First-principles data

IrPt2NiAl4 (space group Fmm2)
functional: r2SCAN meta-GGA
DOS near EF (about ±0.4 eV): 0.322 states/eV per atom

La2TiZnAs2O2 (space group No. 115)
functional: r²SCAN+D3(BJ)
DOS near EF (about ±0.4 eV): 0.487 states/eV per atom

Hf12Te3S (space group P1)
functional: SevenNet-l3i5 (machine-learned potential)
remark: doubtful
excess enthalpy over a mechanical mixture of I-4 Hf3Te and I-4 Hf3S: 0.540 meV/atom

(100)-oriented SrPdAuSi2 surface (space group No. 119), 6.5 Å thick film
functional: r2SCAN meta-GGA
DOS near EF (about ±0.2 eV): 0.601 states/eV per atom